{"compound": "OH-terminated a-SiO2 with 5.5 HCl/nm² adsorbed (rearranged structure)", "system": "removal of one surface atom as SiCl4(g), 1.45 nm² supercell", "method": "HSE06//r2SCAN+rVV10", "remark": "not checked against measurements; a rebuilt layer, which a real surface needn't reach; an upper bound; one patch of a glass that a learned potential made", "removal energy (at the easiest site found, with any ligands taken from the surface) [eV]": 1.55}
{"compound": "aqueous cleavage of the Si-O bond of Si(CH3)3-OSi(OH)3 (a cluster model of a silylated oxide or low-k film) by water (helped by ethylenediamine)", "system": "associative attack at 1 molar etchant, with 3 more water molecules included explicitly", "method": "B3LYP-D4/C-PCM", "remark": "this method missed its lab check", "Gibbs energy rise at 25 °C (between the two points that set ωB97M-V's barrier) [kJ/mol]": 82.1}
{"compound": "dissociative attachment process e + TaOF → O + TaF⁻ in the gas phase", "method": "ωB97M-V//ωB97X-D3(BJ)", "remark": "not checked against measurements; spin-contaminated", "thermochemical threshold energy at 0 K [eV]": 7.12}
{"compound": "water-induced splitting of the Si–N linkage of Si(NH2)(OH)2-NHSiH3 (a molecular model of silicon nitride) in aqueous media", "system": "associative route in pure H₂O, 3 explicit waters in addition to the reactants", "method": "DLPNO-CCSD(T)/CBS//B3LYP-D4 plus ωB97M-V/SMD solvation", "remark": "this method missed its lab check", "Gibbs energy of the product complex relative to the separated reactants (25 °C) [kJ/mol]": -30.9}